Computed values

Re3Mn3In2C2 [P-4m2, no. 115], biaxially strained by -3% in the (001) plane / DFT-PBEsol (remark: not the ground state) / lattice strain perpendicular to the (001) planes 1.905 %